Calculated properties

## Co7 Rh1 in Amm2
GGA-PBEsol results
density: 9.879 g/cm³
average nearest-neighbor distance ⟨d_NN⟩: 2.426 Å
unit-cell edge length a: 2.511 Å
cell parameter along the b axis: 8.026 Å
c lattice constant: 8.598 Å
mean distance between the cobalt site and the 12 closest atoms: 2.479 Å

## Ag1 Cl6 Cr1 Cs2 in P3̄m1
r2SCAN meta-GGA results
remark: doubtful
directionally averaged hole effective mass (harmonic mean): 4.176 m₀

## Mo1 S6 Ta3 in R3
PET-OMAD-S (machine-learned potential) results
Voigt–Reuss–Hill shear modulus: 80.39 GPa
VRH Young's modulus: 203.9 GPa
C11: 201.0 GPa
C12: 93.34 GPa
C13: 117.4 GPa
C33: 292.2 GPa

## Ag1 In1 S1 Se1 in I2₁2₁2₁, using the AgGaSeS cell parameters
r2SCAN meta-GGA results
average nearest-neighbor distance ⟨d_NN⟩: 2.437 Å
mean distance between the indium site and the 4 closest atoms: 2.466 Å